| Formula | Case | Method | Remark | Shortest axis of the pseudocubic unit cell [Å] | Intermediate-length cell edge in the pseudocubic setting [Å] | Largest of the three pseudocubic cell lengths [Å] |
|---|---|---|---|---|---|---|
| tetragonal (P42/nmc) phase of HfO₂ doped with Ni on 9.38% of cation sites, with 4.69% of the O sites vacant for charge compensation | fully relaxed, single Hf₂₉Ni₃O₆₁ SQS | r2SCAN | not checked against measurements; the tetragonal cell is distorted, and is tetragonal only on average | 5.073 | 5.073 | 5.082 |
| antipolar orthorhombic (Pbca) Hf0.5Zr0.5O2 with Er on 6.25% of the cation sites and compensating vacancies on 1.56% of the O sites | stress-free, one quasi-random Hf15Zr15Er2O63 cell | LDA | not checked against measurements | 4.982 | 5.042 | 5.203 |
| antipolar Pbca-ZrO₂ with 3.12% of the host cations replaced by barium and 1.56% of the oxygen sites left vacant to compensate | polar-phase (001) in-plane lattice, ε∥ = +2%, this phase in its lowest-energy epitaxial orientation, single quasirandom Zr₃₁BaO₆₃ supercell | r2SCAN+rVV10 | not checked against measurements | 4.968 | 5.164 | 5.397 |
| HfO₂ in the tetragonal P42/nmc phase with 3.12% aluminum and 3.12% tantalum substitution on the cation sublattice | fully relaxed, single Hf₃₀AlTaO₆₄ SQS | HSE06 | not checked against measurements; the tetragonal cell is distorted, and is tetragonal only on average | 5.061 | 5.091 | 5.242 |